Calculated properties

gaseous P(OH)(OiPr)2, name: hydroxydiisopropoxyphosphine by ωB97M-V without VV10//ωB97X-D3(BJ) → permanent dipole moment 2.03 D
Mg on Hf's site in amorphous Hf41Si11N48, mean over sites by PBEsol on r²SCAN geometries (remark: not checked against measurements; a learned potential made the glass; sites were chosen for an easy hop of the host's atom) → attractive interaction energy with a neighbouring Hf vacancy (negative if repulsive) -0.33 eV, hopping barrier to a neighbouring vacant Hf site 0.50 eV, relative activation energy for vacancy hopping vs Hf (barrier difference less binding) -1.14 eV
rutile TiO<sub>2</sub> [P4<sub>2</sub>/mnm, No. 136], titanium-site platinum (Pt<sub>Ti</sub>), charge +2, spin 1, about C1 symmetry, nucleus: O with 3 Ti at 1.91 to 2.00 Å, 2.76 Å from the atom with the most spin by DD-PBE0 on HSE06 geometries → ¹⁷O isotropic hyperfine coupling constant -2.12 MHz, axial component of the ¹⁷O hyperfine tensor, (A∥ − A<sub>iso</sub>)/2 -1.54 MHz, electric quadrupole interaction constant eQV_zz/h of O-17 1.58 MHz, Voronoi atomic spin population ρ 0.024 electrons
rutile GeO2 [P42/mnm], W on Ge's site, charge +1, 1 unpaired electron, no free-carrier scattering, 1e20 defects/cm³, averaged over directions by r²SCAN + T-matrix and Boltzmann transport (remark: this method missed its lab check on dopants that give free carriers; the defect's scattering is probably a little low; leaves out scattering by the defect's spin or reorientation) → κ<sub>ph</sub> at T = 200 K 62.5 W/(m·K), κ<sub>ph</sub> at T = 400 K 30.0 W/(m·K), κ<sub>ph</sub> at T = 600 K 19.9 W/(m·K)